Simulation summary

DFT-r2SCAN gives Y3Cu2Ga4 (C2/m) a K0 of 84 GPa.
DFT-r2SCAN predicts that TiCoCuIn (F-43m, cubic) has a K0 of 137 GPa.
DFT-r2SCAN gives AgMn2S4 (P2/m, monoclinic) a K0 of 50 GPa.
DFT-r2SCAN gives LaAg2Ga (Amm2) a K0 of 73 GPa.
r2SCAN+U+rVV10 gives C3H7MnNO6 (Pna21) a K0 of 30 GPa.
DFT-r2SCAN gives Ti5CuGa3 (P63/mcm) a K0 of 124 GPa.
DFT-r2SCAN gives Sr3Al2N4 (Pnna, orthorhombic) a K0 of 94 GPa.
r2SCAN+rVV10 predicts that K2PtCl4 (P4/mmm) has a K0 of 18 GPa.